With PBEsol, we obtain for Ag migration by the interstitial mechanism in zinc-blende AlAs in F-43m (path: the lowest for long-range travel, charge +1) (remark: a rival form or path lies close; not checked against measurements) a migration volume (positive if pressure raises the barrier) of 4.4 Å³, a strain derivative of the migration barrier for biaxial strain in the (001) plane (tensile positive) of -20 meV/%, a lowest (signed) strain coefficient of the migration energy among orientations, under uniaxial tension along [110] of -20 meV/% and an upper limit over orientations of the slope of hopping barrier versus tensile strain, uniaxial loading along [110] of 1 meV/%. With r2SCAN, we obtain for interstitial Ni diffusion in quartz-type GeO2 (path: the lowest for long-range travel along one line, charge +2) (remark: a rival form or path lies close; not checked against measurements) a migration volume (positive if pressure raises the barrier) of 0.8 Å³. Calculations on interstitial Pd diffusion in sinoite (Si2N2O) (path: the lowest for long-range travel along one line, charge +1) with PBEsol (remark: a rival form or path lies close; not checked against measurements) yield a migration volume (positive if pressure raises the barrier) of 6.2 Å³.